Simulation summary

BEEF-vdW on rescaled rev-vdW-DF2 geometries predicts that Rh in place of one Si atom 3.4 Å below the Si/Ti-terminated TiSi(210) surface (axes b < c < a) (remark: the same calculation in rev-vdW-DF2 missed its lab check on pure metals) has a substitution energy (Rh taken from solid Rh, Si returned to solid Si) of 0.98 eV and a segregation energy (from the like site 5.0 Å deep, negative if this site is favored) of -0.07 eV.
RPBE on rescaled rev-vdW-DF2 geometries predicts that H substituting for one Si atom in the outermost layer of the Mo/Si-terminated tetragonal MoSi2(110) surface (H against the vacancy wall, formation of the vacancy counted) (remark: the same calculation in rev-vdW-DF2 missed its lab check on pure metals) has a substitution energy (H taken from gaseous ½ H2, Si returned to solid Si) of 0.98 eV and a segregation energy (from the like site 4.5 Å deep, negative if this site is favored) of -1.31 eV.
BEEF-vdW on rescaled rev-vdW-DF2 geometries predicts that a single niobium atom in place of Si in the top plane of the Si/Ti-terminated C54 TiSi2 (131) surface (axes chosen so that a < b < c) (remark: the same calculation in rev-vdW-DF2 missed its lab check on pure metals) has a substitution energy (Nb taken from solid Nb, Si returned to solid Si) of 1.41 eV and a segregation energy (from the like site 4.6 Å deep, negative if this site is favored) of -0.07 eV.
RPBE on rescaled rev-vdW-DF2 geometries gives Pd replacing one Ni atom at a depth of 3.8 Å in Ni-terminated δ-Ni2Si(100) (b < a < c setting) (remark: the same calculation in rev-vdW-DF2 missed its lab check on pure metals; the clean slab may be magnetic) a substitution energy (Pd taken from solid Pd, Ni returned to ferromagnetic solid Ni) of 0.21 eV.
r2SCAN+rVV10 on rescaled rev-vdW-DF2 geometries predicts that the Sc_Al defect in the topmost plane of the Al-terminated (100) surface of NiAl (remark: the same calculation in rev-vdW-DF2 missed its lab check on pure metals; the clean slab may be magnetic) has a substitution energy (Sc taken from solid Sc, Al returned to solid Al) of -0.80 eV.
r2SCAN+rVV10 on rescaled rev-vdW-DF2 geometries predicts that Cu(100) with one Cu atom 1.8 Å below the surface replaced by Zr (remark: the same calculation in rev-vdW-DF2 missed its lab check on pure metals) has a substitution energy (Zr taken from solid Zr, Cu returned to solid Cu) of 0.37 eV and a segregation energy (from the like site 5.4 Å deep, negative if this site is favored) of -0.15 eV.
BEEF-vdW on rescaled rev-vdW-DF2 geometries gives Mg substituted for one N atom 0.8 Å below the N-terminated ε-TaN(10-11) surface (magnesium relaxes away from the ideal site) (remark: the same calculation in rev-vdW-DF2 missed its lab check on pure metals) a substitution energy (Mg taken from solid Mg, N returned to gaseous NH3 minus 3/2 H2) of 1.17 eV.
RPBE on rescaled rev-vdW-DF2 geometries gives Nb in place of one Mo atom 3.0 Å below the Mo(100) surface (remark: the same calculation in rev-vdW-DF2 missed its lab check on pure metals) a substitution energy (Nb taken from solid Nb, Mo returned to solid Mo) of -0.37 eV and a segregation energy (from the like site 4.6 Å deep, negative if this site is favored) of -0.16 eV.
r²SCAN gives Ge on Zr's site in amorphous Cu50Zr50 (mean over sites) (remark: not checked against measurements; a learned potential made the glass; only 1 site gave a value) a substitution energy (against bulk Ge and bulk Zr) of -0.23 eV.
BEEF-vdW on rescaled rev-vdW-DF2 geometries predicts that Rh_Si in ZrSi2(021) (Si termination, depth 5.3 Å) (in the c < a < b setting, Rh leaves the lattice site during relaxation) (remark: the same calculation in rev-vdW-DF2 missed its lab check on pure metals) has a substitution energy (Rh taken from solid Rh, Si returned to solid Si) of 0.46 eV.
r²SCAN predicts that Ta-site Ni in amorphous Ni50Ta50 (unweighted average over sites) (remark: not checked against measurements; a learned potential made the glass; only 2 sites gave a value) has a substitution energy (against bulk Ni and bulk Ta) of -0.25 eV.
rev-vdW-DF2 gives the NiSi(010) slab with one Ge atom substituted at the Ni site 3.3 Å below its Ni/Si-terminated surface (b < a < c setting) (remark: this method missed its lab check on pure metals) a substitution energy (Ge taken from solid Ge, Ni returned to ferromagnetic solid Ni) of 3.03 eV and a segregation energy (from the like site 5.0 Å deep, negative if this site is favored) of -0.11 eV.
BEEF-vdW on rescaled rev-vdW-DF2 geometries predicts that Nb in place of one Co atom 3.0 Å below the Co/Si-terminated CoSi(100) surface (remark: the same calculation in rev-vdW-DF2 missed its lab check on pure metals; the clean slab may be magnetic) has a substitution energy (Nb taken from solid Nb, Co returned to ferromagnetic solid Co) of 1.95 eV.
r2SCAN+rVV10 on rescaled rev-vdW-DF2 geometries predicts that W(100) with one W atom 1.5 Å below the surface replaced by Al (remark: the same calculation in rev-vdW-DF2 missed its lab check on pure metals) has a substitution energy (Al taken from solid Al, W returned to solid W) of 0.40 eV and a segregation energy (from the like site 4.6 Å deep, negative if this site is favored) of -0.06 eV.
BEEF-vdW on rescaled rev-vdW-DF2 geometries gives Pd substituting for one Ru atom in the first layer of the Ru(10-11) surface (remark: the same calculation in rev-vdW-DF2 missed its lab check on pure metals) a substitution energy (Pd taken from solid Pd, Ru returned to solid Ru) of -0.48 eV and a segregation energy (from the like site 4.4 Å deep, negative if this site is favored) of -1.06 eV.
r2SCAN+rVV10 on rescaled rev-vdW-DF2 geometries gives Rh in place of one Al atom 1.1 Å below the Al-terminated Al3Ti(110) surface (remark: the same calculation in rev-vdW-DF2 missed its lab check on pure metals) a substitution energy (Rh taken from solid Rh, Al returned to solid Al) of -0.32 eV and a segregation energy (from the like site 4.0 Å deep, negative if this site is favored) of -0.80 eV.
r2SCAN+rVV10 on rescaled rev-vdW-DF2 geometries gives one H_Si substitutional defect in the outermost atomic plane of the MnP-structured RhSi(011) surface with Si termination (axes b < a < c, H sits at the side of the vacancy, whose formation is included) (remark: the same calculation in rev-vdW-DF2 missed its lab check on pure metals) a substitution energy (H taken from gaseous ½ H2, Si returned to solid Si) of 1.61 eV and a segregation energy (from the like site 4.2 Å deep, negative if this site is favored) of -1.01 eV.
r2SCAN+rVV10 on rescaled rev-vdW-DF2 geometries predicts that S substituting for one Co atom at a depth of 4.1 Å in Al/Co-terminated CoAl(110) (remark: the same calculation in rev-vdW-DF2 missed its lab check on pure metals; the slab may have a lower magnetic state) has a substitution energy (S taken from gaseous H2S minus H2, Co returned to ferromagnetic solid Co) of 3.15 eV.
r²SCAN predicts that Cu-site La in amorphous Cu50Ta50 (unweighted average over sites) (remark: not checked against measurements; a learned potential made the glass; only 2 sites gave a value) has a substitution energy (against bulk La and bulk Cu) of 2.43 eV.
BEEF-vdW on rescaled rev-vdW-DF2 geometries gives the Ti5Si3(0001) slab with one Nb atom substituted at the Si site 2.6 Å below its Si/Ti-terminated surface (remark: the same calculation in rev-vdW-DF2 missed its lab check on pure metals) a substitution energy (Nb taken from solid Nb, Si returned to solid Si) of 3.04 eV and a segregation energy (from the like site 5.1 Å deep, negative if this site is favored) of -0.33 eV.
r2SCAN+rVV10 on rescaled rev-vdW-DF2 geometries gives substitutional S at a top-layer Ru site of Al/Ru-terminated RuAl(110) (sulfur relaxes away from the ideal site) (remark: the same calculation in rev-vdW-DF2 missed its lab check on pure metals; the slab may have a lower magnetic state; metastable, as the impurity lies lower away from the site) a substitution energy (S taken from gaseous H2S minus H2, Ru returned to solid Ru) of -1.10 eV and a segregation energy (from the like site 4.2 Å deep, negative if this site is favored) of -2.66 eV.
rev-vdW-DF2 predicts that Ir(100) with one Ir atom 3.8 Å below the surface replaced by H (H against the vacancy wall, formation of the vacancy counted) (remark: this method missed its lab check on pure metals; the real surface reconstructs, unlike this one) has a substitution energy (H taken from gaseous ½ H2, Ir returned to solid Ir) of 2.13 eV.
BEEF-vdW on rescaled rev-vdW-DF2 geometries gives Sc in place of one Rh atom 5.2 Å below the Rh(110) surface (remark: the same calculation in rev-vdW-DF2 missed its lab check on pure metals; run without spin, though it may be magnetic) a substitution energy (Sc taken from solid Sc, Rh returned to solid Rh) of -2.22 eV.
RPBE on r2SCAN geometries predicts that Ti-site Ga in amorphous TiB2 (unweighted average over sites) (remark: not checked against measurements; a learned potential made the glass) has a substitution energy (against bulk Ga and bulk Ti) of 2.80 eV.
r2SCAN+rVV10 on rescaled rev-vdW-DF2 geometries gives a ferromagnetic Ni(100) slab with one Ta-for-Ni substitution 1.7 Å below the surface (remark: the same calculation in rev-vdW-DF2 missed its lab check on pure metals) a substitution energy (Ta taken from solid Ta, Ni returned to ferromagnetic solid Ni) of -0.74 eV and a segregation energy (from the like site 5.2 Å deep, negative if this site is favored) of -0.16 eV.
r²SCAN gives Ta-site Au in amorphous Ir45Ta55 (unweighted average over sites) (remark: not checked against measurements; a learned potential made the glass; only 2 sites gave a value) a substitution energy (against bulk Au and bulk Ta) of 0.97 eV.
PBEsol on r2SCAN geometries gives Cu-site Sb in amorphous Cu50Ta50 (unweighted average over sites) (remark: not checked against measurements; a learned potential made the glass; only 2 sites gave a value) a substitution energy (against bulk Sb and bulk Cu) of 0.18 eV.
RPBE on r2SCAN geometries predicts that Ni-site P in amorphous Ni50Zr50 (unweighted average over sites) (remark: not checked against measurements; a learned potential made the glass; only 2 sites gave a value) has a substitution energy (against bulk P and bulk Ni) of -1.85 eV.
RPBE on rescaled rev-vdW-DF2 geometries gives Al(111) with one Al atom 2.4 Å below the surface replaced by Pd (remark: the same calculation in rev-vdW-DF2 missed its lab check on pure metals) a substitution energy (Pd taken from solid Pd, Al returned to solid Al) of -1.39 eV and a segregation energy (from the like site 4.7 Å deep, negative if this site is favored) of 0.05 eV.
RPBE on r2SCAN geometries gives Ti-site Sb in amorphous TiSi (unweighted average over sites) (remark: not checked against measurements; a learned potential made the glass) a substitution energy (against bulk Sb and bulk Ti) of 2.06 eV.